| formula | space group | case | functional | remark | result |
|---|---|---|---|---|---|
| intermetallic HfZrMoIr | F-43m | (110) slab, 11.5 Å thin film | r2SCAN meta-GGA | - | near-Fermi-level density of states (DOS, window half-width ≈ 0.2 eV) 0.893 states/eV per atom |
| PtS2SnTe2 | Imm2 | (010) slab, 7.8 Å thin film | r2SCAN meta-GGA | - | mean distance to the closest neighbouring atom 2.537 Å; distance between the top and bottom atomic planes of the slab 7.364 Å; shortest interatomic distance 2.430 Å |
| Zr4NiS8 | C2/m | neutral S vacancy (site 3 of 3), 26-atom cell, from the pure elements | BEEF-vdW | doubtful: it includes the strain energy of another functional's geometry | energy of formation 3.3 eV |
| ordered Ta0.5Nb0.5Co | P21/m | (010) slab, 7.8 Å thin film | DFT-LDA | - | WF 4.7 eV |